First-principles data

crystal & symmetry & case & functional & result & experiment \\
\hline
zinc blende cadmium selenide & - & - & DD-r2SCANH & calculated VBM–CBM gap 1.82 eV & band gap 1.7 eV (zincblende, 300 K) \\
Zr$_{2}$TiS$_{4}$Se$_{2}$ & Cm & - & HSE06+D3(BJ) & calculated maximum bandgap in the neighbourhood of the Fermi energy 1.036 eV; calculated E$_{LUMO}$ − E$_{HOMO}$ 1.036 eV & - \\
Cd$_{4}$HgS$_{3}$Te$_{2}$ & Cm & P$_{\mathrm{Te}}$ (site 1 of 2), 1 in every 6 substituted & r²SCAN & unit-cell edge length a 7.452 Å; length of lattice vector b 4.303 Å; lattice parameter c 17.96 Å; doped-site bond distance d$_{avg}$, averaged over the 4 nearest neighbours 2.495 Å; relative change in volume per atom -2.366 % & - \\
AuAsO$_{4}$ & I-4 & (100) slab, 15.1 Å slab & TASK & EA 5.97 eV & - \\